When the reaction MoCl5 → MoCl4* + Cl* on amorphous SiO2 surface bearing 4.1 OH groups per nm² (simulation cell cross-section 1.45 nm²) is calculated with r²SCAN+rVV10 (remark: one patch of a glass that a learned potential made; the slab has a lower form), the partial charge of the reacting Si atom at the transition state from Bader analysis is 3.25 e, the partial charge of the reacting O atom at the transition state from Bader analysis is -1.50 e, the partial charge of the reacting Mo atom at the transition state from Bader analysis is 2.14 e and the partial charge of the reacting Cl atom at the transition state from Bader analysis is -0.57 e.